First-principles data

Q: What does ωB97M-V/C-PCM//B3LYP-D4 give for Ge–H bond scission by HF$_2$⁻(aq) in the GeH(GeH$_3$)$_2$-H cluster model of germanium (2 further explicit waters, etchant at 1 mol/L, direct path with no adduct) (remark: this method missed its lab check)?
A: The ΔG$_{RC}$ relative to isolated reactants (T = 25 °C) is 38.7 kJ mol⁻¹, the activation free energy ΔG‡ for Ge–H scission with Ge–F bond formation and H transfer at 25 °C (referenced to infinitely separated reactants) is 143.1 kJ mol⁻¹ and the ΔG of the product complex vs. separated reactants (25 °C) is 20.2 kJ mol⁻¹.

Q: What does transition-state theory with Eckart tunneling on CCSD(T)//ωB97X-D3(BJ) give for the addition reaction VOCl$_3$ + H$_2$O → V(OH)$_2$Cl$_3$ in the gas phase (remark: not checked against measurements; may be far slower at low pressure; its basis overbinds saddles with such heavy atoms, so the barrier is probably too low)?
A: The log10 of the bimolecular rate constant in cm³/(molecule·s) at 100 °C (high-pressure limit) is -33.6, the log10 of the bimolecular rate constant in cm³/(molecule·s) at 200 °C (high-pressure limit) is -29.5, the log10 of the bimolecular rate constant in cm³/(molecule·s) at 300 °C (high-pressure limit) is -26.7 and the log10 of the bimolecular rate constant in cm³/(molecule·s) at 400 °C (high-pressure limit) is -24.7.